rhombohedral cadmium sulfide Cd4S3 in R-3m
functional: r²SCAN+SOC
electronic density of states near the Fermi level (within about 0.2 eV): 0.126 states/eV per atom

tetragonal Cd4Sb2Se in I4/mmm, on the lattice of Cd4Sb2S
functional: BEEF-vdW
electronic density of states near the Fermi level (within about 0.2 eV): 0.505 states/eV per atom

trigonal Pb-Sn compound Pb7Sn2 in P-31m
functional: r²SCAN
remark: doubtful
electronic density of states near the Fermi level (within about 0.2 eV): 0.416 states/eV per atom

Sc4RhCo2Hg in R-3m, +2.4% biaxial strain in the (0001) plane, other dimensions held
functional: HSE
electronic density of states near the Fermi level (within about 0.2 eV): 0.365 states/eV per atom
spin polarisation in the vicinity of the Fermi level: 11.08 %
maximum site-projected spin moment: 1.857 μ_B

trigonal VSeTe in P3m1
functional: r²SCAN+rVV10
electronic density of states near the Fermi level (within about 0.2 eV): 0.643 states/eV per atom
mean carrier speed at the Fermi energy: 2.145 10⁵ m/s
spin polarisation in the vicinity of the Fermi level: 78.86 %
maximum site-projected spin moment: 1.465 μ_B

trigonal Rh-Cu compound Rh2Cu7 in P-31m
functional: r²SCAN+rVV10
electronic density of states near the Fermi level (within about 0.2 eV): 0.437 states/eV per atom

monoclinic Co-Ni-Al compound Co3NiAl2 in Cm, +1.6% biaxial strain in the (100) plane
functional: HSE
electronic density of states near the Fermi level (within about 0.2 eV): 0.256 states/eV per atom
spin polarisation in the vicinity of the Fermi level: -15.78 %
maximum site-projected spin moment: 1.791 μ_B

alpha-Ta, +1% biaxial strain in the (111) plane
functional: LAK
electronic density of states near the Fermi level (within about 0.2 eV): 1.298 states/eV per atom
mean carrier speed at the Fermi energy: 5.660 10⁵ m/s
strain energy: 3.878 meV per atom
average in-plane stress (tensile positive): 3.176 GPa

cubic rubidium lanthanum vanadium oxide RbLaV2O6 in Fm-3m
functional: DFT-LDA
electronic density of states near the Fermi level (within about 0.2 eV): 0.330 states/eV per atom

RbTiBr3 in P63/mmc
functional: MN15-L
electronic density of states near the Fermi level (within about 0.2 eV): 0.452 states/eV per atom
spin polarisation in the vicinity of the Fermi level: 100 %
maximum site-projected spin moment: 1.549 μ_B

rhombohedral Pd-Hg compound PdHg6 in R-3m, on the lattice of PdAu6
functional: r²SCAN
electronic density of states near the Fermi level (within about 0.2 eV): 0.346 states/eV per atom

cubic barium iron lead oxide Ba2FePbO6 in Fm-3m, at 12 GPa
functional: TM
remark: not the ground state
electronic density of states near the Fermi level (within about 0.2 eV): 0.181 states/eV per atom
spin polarisation in the vicinity of the Fermi level: -49.50 %
maximum site-projected spin moment: 2.775 μ_B

Ta2Mn3Al in P4/mmm, -3.6% biaxial strain in the (110) plane
functional: optB86b-vdW
electronic density of states near the Fermi level (within about 0.2 eV): 0.829 states/eV per atom
spin polarisation in the vicinity of the Fermi level: -64.32 %
maximum site-projected spin moment: 0.797 μ_B
strain energy: 46.69 meV per atom
average in-plane stress (tensile positive): -16.60 GPa

tetragonal yttrium platinum germanide YPt2Ge2 in P4/nmm
functional: HSE
electronic density of states near the Fermi level (within about 0.2 eV): 0.453 states/eV per atom

tetragonal Fe-Rh-Pt compound Fe5RhPt2 in I4/mmm
functional: SCAN+rVV10
electronic density of states near the Fermi level (within about 0.2 eV): 0.878 states/eV per atom
spin polarisation in the vicinity of the Fermi level: -56.33 %
maximum site-projected spin moment: 3.042 μ_B

tetragonal chromium molybdenum oxide CrMoO6 in P4/mmm, at 2.5 GPa
functional: DFT-LDA
electronic density of states near the Fermi level (within about 0.2 eV): 0.480 states/eV per atom

tetragonal Co-Ag-Cu compound Co2AgCu3 in P4/mmm
functional: PBEsol+SOC
electronic density of states near the Fermi level (within about 0.2 eV): 0.952 states/eV per atom
maximum site-projected spin moment: 1.661 μ_B
max. abs. orbital moment on a single atom: 0.108 μ_B

MgCoFe2B in P4/mmm
functional: r²SCAN
electronic density of states near the Fermi level (within about 0.2 eV): 0.922 states/eV per atom
spin polarisation in the vicinity of the Fermi level: -62.13 %
maximum site-projected spin moment: 2.490 μ_B

rhombohedral gold tin antimonide Au2SnSb2 in R-3m, -1.5% biaxial strain in the (0001) plane
functional: HSE
electronic density of states near the Fermi level (within about 0.2 eV): 0.414 states/eV per atom
average in-plane stress (tensile positive): -0.909 GPa

orthorhombic Zr4Ti2BSb2 in Amm2, +2% biaxial strain in the (100) plane, other dimensions held
functional: r²SCAN
electronic density of states near the Fermi level (within about 0.2 eV): 0.383 states/eV per atom
strain energy: 13.96 meV per atom
average in-plane stress (tensile positive): 5.527 GPa

V2B in I4/mcm
functional: WC
electronic density of states near the Fermi level (within about 0.2 eV): 0.625 states/eV per atom

trigonal Cr-Fe compound Cr2Fe in P-3m1
functional: LDA (VWN)
electronic density of states near the Fermi level (within about 0.2 eV): 1.144 states/eV per atom
mean carrier speed at the Fermi energy: 3.121 10⁵ m/s
spin polarisation in the vicinity of the Fermi level: 32.29 %
maximum site-projected spin moment: 1.605 μ_B

orthorhombic Sr-Ag-Ga compound Sr4Ag3Ga in Pmm2, on the lattice of Sr4Zn3Ga
functional: r²SCAN
electronic density of states near the Fermi level (within about 0.2 eV): 0.731 states/eV per atom

rhombohedral zirconium chromium selenide Zr3CrSe6 in R-3
functional: PBEsol+SOC
electronic density of states near the Fermi level (within about 0.2 eV): 0.476 states/eV per atom
maximum site-projected spin moment: 3.391 μ_B
max. abs. orbital moment on a single atom: 0.005 μ_B